First-principles data

| Formula | Symmetry | System | Theory | Remark | Result | experimental value |
|---|---|---|---|---|---|---|
| chalcopyrite ZnSnN₂ | I4̄2d, no. 122 | O substitutional on N (O_N) | r2SCAN with HSE06 band edges | - | transition level below conduction band (+1/0) 0.01 eV | - |
| CdGaAsS | R3m, no. 160 | antisite S on the As sublattice (S_As) | r2SCAN with HSE06 band edges | - | transition level below conduction band (+1/0) 0.01 eV | - |
| polar orthorhombic ZrO₂ | - | Ga substitutional on Zr (Ga_Zr) | r2SCAN with HSE06 band edges | further charges may be stable | transition level below conduction band (+1/-1) 4.40 eV | - |
| wurtzite ZnO | P6₃mc, no. 186 | Na interstitial defect (Naᵢ) | HSE06 | - | transition level below conduction band (+1/0) 0.03 eV | - |
| Hf₃N₄ | C2/m, no. 12 | Li interstitial defect (Liᵢ) | r2SCAN with HSE06 band edges | - | transition level below conduction band (+1/0) 0.00 eV | - |
| perovskite SrHfS₃ | Pnma, no. 62 | Sr self-interstitial (Srᵢ) | HSE06 | further charges may be stable | transition level below conduction band (+2/+1) 0.02 eV; transition level above valence band (+1/0) 2.32 eV; transition level below conduction band (+1/0) 0.00 eV | - |
| monoclinic Ga₂O₃ | - | Br substitutional on O (Br_O), lattice site 4i, frac. coords [0.16, 0, 0.61] | r2SCAN with HSE06 band edges | further charges may be stable | transition level below conduction band (+1/0) 0.03 eV | - |
| WO3 | P-421m | C on O's site, site 4e at 0.24 0.74 0.51 | r2SCAN with HSE06 band edges | further charges may be stable; The perfect crystal gains by a distortion that a defect or a carrier set off in another calculation, so it is probably unstable at 0 K, and these numbers are for the undistorted form | transition level below conduction band (+4/+3) 0.17 eV; transition level below conduction band (+3/+2) 0.09 eV; transition level below conduction band (+2/+1) 0.04 eV; transition level below conduction band (+1/0) 0.01 eV | - |
| CuBSe₂ | Pna2₁, no. 33 | B self-interstitial (Bᵢ) | r2SCAN with HSE06 band edges | further charges may be stable | transition level below conduction band (+3/+1) 2.56 eV; transition level below conduction band (+1/-1) 1.92 eV; transition level below conduction band (-1/-2) 0.02 eV | - |
| zinc-blende GaAs | F4̄3m, no. 216 | Sn substitutional on Ga (Sn_Ga) | r2SCAN with HSE06 band edges | further charges may be stable | transition level below conduction band (+1/0) 0.01 eV | GaAs (F-43m): defect level below the conduction band = 5.8 meV, or 0.0058 eV (for Sn, shallow donor, approximate value) |
| rock-salt SrO | Fm3̄m, no. 225 | La substitutional on Sr (La_Sr) | r2SCAN with HSE06 band edges | - | transition level below conduction band (+1/0) 0.02 eV | - |